Simulation summary

[r2SCAN+rVV10] OH-terminated amorphous HfO₂ (6.7 OH nm⁻²), surface O atom (bonded to 2 H and Hf; donating an H bond to Cl, donating an H bond to O; 1.2 Å below the adsorbate-free surface's top heavy atom) beside intact adsorbed GaCl3, coverage 0.84 per nm² (remark: one small patch, and a learned potential made the glass; a bond of the surface opens): shortest bond length O-H = 0.98 Å, longest bond length O-H = 1.04 Å, bond length O-Hf = 2.15 Å, hydrogen-bond length from H to its acceptor (donated to O) = 1.53 Å, hydrogen-bond length from H to its acceptor (donated to Cl) = 2.14 Å